| formula | symmetry | system | theory | remark | electron affinity [eV] | experiment |
|---|---|---|---|---|---|---|
| Al$_{2}$VO$_{5}$ (aluminum vanadium oxide) | #63 | (001) surface, 4.8 Å thick film | r²SCAN+D3(BJ)-ATM | - | 3.85 | - |
| YF$_{3}$ (yttrium fluoride) | #165 | (0001) surface, 10.4 Å thick film | DFT (LDA) | - | 1.92 | - |
| RbLiZnO$_{2}$ (rubidium lithium zinc oxide) | #119 | (100) surface, 7.0 Å thick film | DFT-PBEsol | - | 2.55 | - |
| Bi$_{2}$Sb$_{4}$S$_{4}$Te$_{5}$ | #8 | sheet, thickness of 2 layers | rVV10 | doubtful | 4.89 | - |
| ordered In$_{1.5}$Al$_{0.5}$O$_{3}$ | #187 | (11$\bar{2}$0) surface, 3.4 Å thick film | HISS | - | 4.17 | - |
| Ag$_{2}$HfCl$_{6}$ (silver hafnium chloride) | #162 | sheet, thickness of 2 layers | r²SCAN+rVV10 | - | 4.10 | - |
| Zn$_{3}$Cd$_{3}$S$_{4}$Se$_{2}$ | #5 | (100) surface, 6.0 Å thick film | DFT-PBEsol | - | 3.89 | - |
| SrMnZrN3 | - | (110) film, about 9 Å thick (on the ordered crystal's own axes) | hybrid DFT (HSE06) | doubtful: this k-mesh is coarse for a metal | 2.34 | - |
| CdInAsS | R3m | (11-20) surface, 10.6 Å film | hybrid DFT (HSE06) | - | 3.99 | - |
| PbO2 | Pnma | (100) surface, 4.1 Å film | PBEsol+D3(BJ) | - | 6.81 | - |
| GaTeSiAs | #156 | sheet, thickness of 4 layers | HSE06+D3 | doubtful | 4.98 | - |
| Ag2HgGeTe4 | I-42m | (100) surface, 9.5 Å film | hybrid DFT (HSE06) | - | 4.97 | - |
| InSrClBr$_{2}$ | #11 | (010) surface, 14.1 Å thick film | TASK | - | 1.01 | - |
| ZnTe (zinc telluride) | #186 | (10$\bar{1}$0) surface, 11.1 Å thick film | DFT-PBEsol | - | 3.80 | ZnTe (zincblende, F-43m): electron affinity 3.53 eV (300 K) |
| ordered Hg$_{0.4}$Zn$_{0.6}$Se | #44 | (100) surface, 6.2 Å thick film | HISS | - | 3.88 | - |
| ordered GeSe$_{0.5}$Te$_{0.5}$ | #160 | (11$\bar{2}$0) surface, 8.2 Å thick film | hybrid DFT (HSE06) | - | 3.93 | - |
| ceria (CeO$_{2}$) | - | (111) surface, 6.2 Å thick film | DFT-PBEsol | - | 4.34 | CeO2 (Fm-3m): electron affinity 4 eV (from conduction band minimum versus vacuum) |
| K2MgH4 | I4/mmm | (001) surface, 20.1 Å film | DFT-PBEsol | - | 0.69 | - |
| Cs$_{2}$TlVF$_{6}$ (cesium thallium vanadium fluoride) | - | (110) film, roughly 13 angstroms thick | DFT (r2SCAN) | - | 3.13 | - |
| KNaZnSe$_{2}$ (potassium sodium zinc selenide) | #15 | (001) surface, 10.8 Å thick film | r²SCAN+D3(BJ) | - | 2.24 | - |
| Mg$_{2}$HgZn$_{2}$Se$_{5}$ (magnesium mercury zinc selenide) | #119 | (100) surface, 8.3 Å thick film | PBEsol+D3 | - | 3.90 | - |
| Ba$_{2}$SrWO$_{6}$ (barium strontium tungsten oxide) | #12 | (010) surface, 6.0 Å thick film | hybrid DFT (HSE06) | - | 1.76 | - |
| CdAt$_{2}$ | #166 | sheet, thickness of 4 layers | rVV10 | - | 4.67 | - |
| Ca$_{3}$N$_{2}$ (calcium nitride) | #164 | (10$\bar{1}$1) surface, 8.9 Å thick film | DFT (LDA) | - | 1.82 | - |